At the r2SCAN+rVV10 level, HfCaLi₂F₈ in I4̄ shows a net magnetic moment μ of 0.0 Bohr magnetons per atom.

According to r2SCAN+U, SmCu3Fe4O12 in Im-3 has an enthalpy of formation of -1.6 eV atom⁻¹.

At the r2SCAN+rVV10 level, Zr₃Y₄O₁₂ in P1̄ shows an atomic volume of 13 A^3/atom.

At the r²SCAN level, the (211) surface plane of CuIr₃ in Pm3̄m shows a specific surface energy of 2.4 J m⁻².

At the r2SCAN, an upper bound level, ordered K₀.₅Na₀.₅NbO₃ in Pm shows an energy gain from the polar distortion of 6.2 meV atom⁻¹ and a polarization switching barrier of 8.2 meV atom⁻¹.

At the Boltzmann equation in r2SCAN level, AuMgF₅ in P1̄ shows a relative coherence contribution to the lattice thermal conductivity at 300 K (BTE, r2SCAN) of 7.65 %, a ratio of κ_L in the most conductive direction to that in the least conductive at 300 K (Boltzmann transport, r²SCAN) of 2.24, a worst-direction phonon thermal conductivity k_ph at 300 K (Boltzmann transport, r2SCAN) of 2.62 W/mK, a mean relative phonon linewidth at 300 K (BTE, r2SCAN) of 3.67 % and an orientationally averaged κ_lat at 300 K from r2SCAN of 4.32 W/mK.

At the HSE06 level, chalcopyrite AlAgS₂ shows a HSE06 Fermi surface complexity factor for electrons of 1, an effective mass m* of electrons along the axis of smallest mass from the HSE06 hybrid functional of 0.24 m₀, an effective mass m* of electrons along the axis of largest mass from the HSE06 hybrid functional of 0.25 m₀, a minimum vertical separation between the two lowest conduction bands near the CBM (HSE06) of 0.58 eV, an assured HSE06 conduction-band complexity factor of 1 and an assured m*_DOS,e (HSE06) of 0.24 m₀.

In the lab, Cr5B3 (I4/mcm) shows a formation enthalpy of -248.9 kJ/mol (tetragonal, 298 K). According to r²SCAN, Cr₅B₃ in I4/mcm has an enthalpy of formation of -0.3 eV atom⁻¹.